Calculated properties

- Li₂AgAsSe₄ (space group I4̄2m): PET-MAD-S 1.6 (machine-learned potential) bulk modulus B0 33 GPa
- NiGe₄(101) surface (space group P4/nbm), 3.8 Å slab: GGA-PBEsol (remark: doubtful) DOS near EF (about ±0.2 eV) 0.564 states/eV per atom
- BaCdOS (space group P6₃mc): GGA-PBEsol V/N 23 Å³/atom
- MgZn₆O₇ (space group Imm2), neutral interstitial O (Oᵢ), 28 atoms per supercell: r²SCAN displacement d_max of the most displaced host atom 0.697 Å
- Zr2TiCo2Si3 (space group Cmc21): r²SCAN+rVV10 (remark: doubtful: it includes the strain energy of another functional's geometry) formation energy -0.8 eV atom⁻¹
- Pd₂Se₃ (space group Cmcm), 2D sheet, 3-layer: HSEsol ionization potential (IP) 5.5 eV
- Rb2CaSn2Se4 (space group C2/m), (100) surface, 7.7 Å film: HSE mean nearest-neighbour distance 2.919 Å, slab thickness between the outermost nuclei 6.199 Å, shortest interatomic distance 2.696 Å
- Nb₄VN₅ (space group P6̄m2), H on the N site (H_N) (site 2 of 3), 1-in-20 replacement: r²SCAN-L (remark: doubtful: it includes the strain energy of another functional's geometry) ΔE_sub 4.5 eV
- YScAu₂Ga₂(112̄0) surface (space group P3̄m1), 8.8 Å slab: mBEEF DOS near EF (about ±0.2 eV) 0.500 states/eV per atom
- AgAl₃As₂Se₂ (space group P4̄m2): r²SCAN+rVV10 formation energy -0.6 eV atom⁻¹
- Ni4CuSe8 (space group F-43m), (001) surface, 14.8 Å film: r²SCAN+rVV10 surface energy σ 0.5 J m-2
- Fe2Co2Pd (space group I4/mmm), (101) surface, 10.9 Å film: GGA-PBEsol surface energy σ 2.5 J m-2